Simulation summary

1. hexagonal Sc₅Ga₃(11-22) slab in P6₃/mcm, No. 193, Ga termination above 2 Sc: r²SCAN tensile surface stress averaged over directions 0.6 N/m
2. hexagonal Ba₅As₃(10-11) slab in P6₃/mcm, No. 193, Ba termination above As, from the bulk band edges: r²SCAN+rVV10 electron affinity 2.44 eV
3. orthorhombic BiInO₃ in Pna2₁, No. 33, interstitial O (Oᵢ): r²SCAN with HSE06 band edges zero phonon line (electron capture at charge +4) 3.14 eV, relaxation energy (electron capture at charge +4) 0.71 eV, mean phonon energy (electron capture at charge +4) 52 meV, lower bound on the Huang Rhys factor (electron capture at charge +4) 13.7, classical barrier to nonradiative capture (electron capture at charge +4) 2.08 eV, emission peak if radiative (electron capture at charge +4) 2.43 eV
4. orthorhombic Y₃GaS₆ in Cmc2₁, No. 36: r²SCAN energy above hull 0.0 meV/atom, cohesive energy 5.31 eV/atom, density 3.83 g/cm³